Computed values

Cd2O4Sn(100) surface in C2/m, 10.0 Å film | HSE06 hybrid DFT | theoretical smallest valence-to-conduction band gap at the same k-point 2.235 eV
MgCd3O4 in Cmmm | r2SCAN meta-GGA | mean atomic volume 12.2 Å³ per atom